First-principles data

Q: What does HSE06 (relaxed in HSE06) give for fluorine incorporated in place of oxygen in a low-density amorphous InGaZnO₄ network (mass density 5.24 g/cm³) (remark: a learned potential made the glass; not checked against measurements; some of its traps are shallow in r2SCAN, and may ionise in a larger cell)?
A: The σ of ε(+1/-1) over sites is 0.18 eV.